Calculated properties

Formula & Symmetry & System & experiment & Theory & Remark & Result \\
\hline
HfWO5 & Pm & +1.5% uniaxial strain along [100] & - & PET-OMAD-S (machine-learned potential) & - & E(ε) − E(0) 1.572 meV atom⁻¹; stress along the uniaxial loading direction (positive for tension) 2.314 GPa \\
orthorhombic W$_3$V$_2$Ta & #65 & - & - & LDA (VWN) & doubtful: the k-mesh, or the interpolation on it, may be too coarse & density of states within about 0.2 eV of the Fermi energy 0.766 states/eV per atom \\
WReS3Se & P3m1 & - & - & PBE+D3(BJ) & - & magnetic moment per atom 0.09 μ_B/atom \\
trigonal ScGe$_2$SbSe$_5$ & #156 & - & - & LDA & - & cell volume per atom 22.8 Å³/atom \\
hexagonal IrRu$_3$ & #187 & - & - & r²SCAN & - & cell volume per atom 13.7 Å³/atom \\
orthorhombic Ti$_7$ZrN$_4$ & #38 & - & - & RPBE & - & cell volume per atom 13.2 Å³/atom \\
tetragonal CoMo$_9$B$_6$ & #87 & - & - & GGA-PBE & - & cell volume per atom 11.5 Å³/atom \\
trigonal Mg$_2$AsCl & #156 & (0001)-plane biaxial strain: +1.2% & - & GGA-PBEsol & - & lowest Γ-point phonon frequency excluding acoustic modes (imaginary reported as negative) 68.52 cm⁻¹ \\
AuSbTe2 & R-3m & - & - & MACE-MPA-0 (machine-learned potential) & - & cell volume per atom 28.1 Å³/atom \\
Sc2In2GaN5 & R3m & - & - & optB88-vdW & doubtful: it includes the strain energy of another functional's geometry & E$_f$ -0.79 eV/atom \\
trigonal YGaO$_3$ & #156 & - & - & GGA-PBEsol & - & G$_{VRH}$ 43.34 GPa; aggregate Young's modulus Y (VRH) 113.3 GPa; elastic stiffness coefficient c$_{11}$ 248.9 GPa; elastic stiffness coefficient c$_{12}$ 123.2 GPa; elastic stiffness coefficient c$_{13}$ 66.31 GPa \\
orthorhombic Sn$_8$AgAu & #21 & (001)-plane biaxial strain: +1.5% & - & GGA-PBEsol & - & cell volume per atom 25.2 Å³/atom \\
trigonal GeSi$_2$ & #156 & (11-20)-plane biaxial strain: -1.6% & - & GFN1-xTB (tight binding) & - & cell volume per atom 22.3 Å³/atom \\
Ta3NbO10 & Pm & +0.8% biaxial strain in the (001) plane & - & LDA & - & m$_h$* (harmonic average over directions) 2.044 m0; E(ε) − E(0) 1.852 meV atom⁻¹; mean in-plane stress (negative in compression) 2.649 GPa \\
cubic Al & #225 & - & shear modulus 27 GPa (99.5% pure), Young's modulus 68 GPa (wrought/cast), C11 108 GPa (fcc), C12 62.2 GPa (single crystal, 293 K, isothermal) & AM05 & - & density of states within about 0.2 eV of the Fermi energy 0.389 states/eV per atom; mean Fermi speed 14.75 10⁵ m/s; G$_{VRH}$ 38.29 GPa; aggregate Young's modulus Y (VRH) 100.2 GPa; elastic stiffness coefficient c$_{11}$ 128.6 GPa; elastic stiffness coefficient c$_{12}$ 66.34 GPa \\
cubic InTlLi$_2$ & #216 & - & - & PET-OMat-S (machine-learned potential) & without LO-TO splitting & highest Γ-point phonon frequency 220 cm⁻¹ \\
trigonal SnZrHfPb$_3$O$_9$ & #156 & - & - & GGA-PBEsol & - & cell volume per atom 14.1 Å³/atom \\
Ge3Si3N8 & P-6 & +2% uniaxial strain along [0001] & - & LDA & - & calculated minimum direct band gap 2.802 eV \\
KScNb2O6 & P4/mmm & - & - & GGA-PBE & - & bulk modulus K 180 GPa \\
orthorhombic Ga$_4$P$_2$AsSb & #38 & - & - & GGA-PBE & - & cell volume per atom 23.7 Å³/atom \\
monoclinic TiSiP$_2$I$_2$ & #6 & at 1 GPa & - & rev-vdW-DF2 & - & density of states within about 0.2 eV of the Fermi energy 0.326 states/eV per atom \\
TiTaC2 & R-3m & +1% biaxial strain in the (0001) plane, other dimensions held & - & GGA-PBEsol & - & mean NN distance 2.196 Å; shortest bond length from Ti to its first coordination sphere 2.191 Å; longest Ti bond length in the first coordination shell 2.191 Å \\
hexagonal WMoS$_4$ & #187 & +1% biaxial strain parallel to (0001), zero out-of-plane strain & - & PBE+D3(BJ) & - & E(ε) − E(0) 3.147 meV atom⁻¹; mean in-plane stress (negative in compression) 2.843 GPa \\
AlV$_4$C$_3$ MAX phase & - & +4.5% biaxial strain parallel to (0001), zero out-of-plane strain & - & LAK & - & density of states within about 0.4 eV of the Fermi energy 0.535 states/eV per atom \\